With HSE06 hybrid DFT, we obtain for Ga<sub>4</sub>P<sub>3</sub>Bi in #121 a photon energy at which the absorption coefficient reaches 10 μm⁻¹ of 2.452 eV, a n at 193 nm of 1.529 and an extinction coefficient at 193 nm of 2.801.
With MS2, we obtain for SrCuSeF in #129 (-1.5% biaxial strain in the (001) plane) a photon energy at which the absorption coefficient reaches 10 μm⁻¹ of 2.930 eV, an optical reflectance for 589 nm light of 21.62 %, a n at 589 nm of 2.731, an extinction coefficient at 589 nm of 0.131, a n at 193 nm of 2.847 and an extinction coefficient at 193 nm of 1.587.
Measurements on unstrained MoSi2 (I4/mmm) find a refractive index of 4.732 (along c). Calculations on beta-molybdenum disilicide (-1.5% uniaxial strain along [11-20]) with TPSS yield a photon energy at which the absorption coefficient reaches 10 μm⁻¹ of 1.254 eV, an optical reflectance for 589 nm light of 55.91 %, a n at 589 nm of 5.234, an extinction coefficient at 589 nm of 2.937, a n at 193 nm of 2.140 and an extinction coefficient at 193 nm of 3.673.
Calculations on Sr<sub>2</sub>CdPBi in #36 (on the lattice of Ca2CdPBi) with HSE06 hybrid DFT yield a photon energy at which the absorption coefficient reaches 10 μm⁻¹ of 2.147 eV, an optical reflectance for 589 nm light of 37.70 %, a n at 589 nm of 4.136, an extinction coefficient at 589 nm of 0.423, a n at 193 nm of 1.215 and an extinction coefficient at 193 nm of 2.015.
Calculations on normal spinel magnesium aluminum oxide (-1.5% uniaxial strain along [111]) with r2SCAN meta-GGA (remark: doubtful: the k-mesh, or the interpolation on it, may be too coarse) yield a photon energy at which the absorption coefficient reaches 10 μm⁻¹ of 6.821 eV.
With DD-RSH-CAM, we obtain for ScAl<sub>6</sub>GaN<sub>8</sub> in #156 (+1.2% uniaxial strain along [0001]) a photon energy at which the absorption coefficient reaches 10 μm⁻¹ of 5.807 eV, an optical reflectance for 589 nm light of 11.76 %, a n at 589 nm of 2.044, an extinction coefficient at 589 nm of 0.000, a n at 193 nm of 2.458 and an extinction coefficient at 193 nm of 0.353.
With DFT (PBEsol), we obtain for copper zinc silicon selenide (Cu<sub>2</sub>ZnSiSe<sub>4</sub>) in #31 (at 1 GPa) a photon energy at which the absorption coefficient reaches 10 μm⁻¹ of 2.243 eV, an optical reflectance for 589 nm light of 31.90 %, a n at 589 nm of 3.558, an extinction coefficient at 589 nm of 0.352, a n at 193 nm of 1.993 and an extinction coefficient at 193 nm of 2.174.
With evGW@r2SCAN, we obtain for CuNbO<sub>3</sub> in #14 (-2% biaxial strain in the (001) plane) a photon energy at which the absorption coefficient reaches 10 μm⁻¹ of 2.283 eV, an optical reflectance for 589 nm light of 29.08 %, a n at 589 nm of 3.320, an extinction coefficient at 589 nm of 0.254, a n at 193 nm of 2.582 and an extinction coefficient at 193 nm of 1.117.
With TASK, we obtain for GaAlPAs in #25 a photon energy at which the absorption coefficient reaches 10 μm⁻¹ of 3.463 eV, an optical reflectance for 589 nm light of 24.56 %, a n at 589 nm of 2.965, an extinction coefficient at 589 nm of 0.000, a n at 193 nm of 2.214 and an extinction coefficient at 193 nm of 2.779.
Calculations on chalcopyrite MgSiAs2 in I-42d (+0.75% shear strain between [100] and [001]) with CAM-B3LYP yield a photon energy at which the absorption coefficient reaches 10 μm⁻¹ of 5.452 eV, an optical reflectance for 589 nm light of 18.60 %, a n at 589 nm of 2.516, an extinction coefficient at 589 nm of 0.000, a n at 193 nm of 3.463 and an extinction coefficient at 193 nm of 1.586.
Calculations on Ca<sub>2</sub>MnO<sub>3</sub> in #71 with DFT (PBEsol) yield a photon energy at which the absorption coefficient reaches 10 μm⁻¹ of 3.256 eV, an optical reflectance for 589 nm light of 16.66 %, a n at 589 nm of 2.376, an extinction coefficient at 589 nm of 0.073, a n at 193 nm of 2.104 and an extinction coefficient at 193 nm of 0.947.
Calculations on LaScAl<sub>2</sub>O<sub>6</sub> in #164 (+1% uniaxial strain along [11-20]) with DFT (PBEsol) yield a photon energy at which the absorption coefficient reaches 10 μm⁻¹ of 4.232 eV, an optical reflectance for 589 nm light of 13.31 %, a n at 589 nm of 2.149, an extinction coefficient at 589 nm of 0.000, a n at 193 nm of 2.469 and an extinction coefficient at 193 nm of 1.041.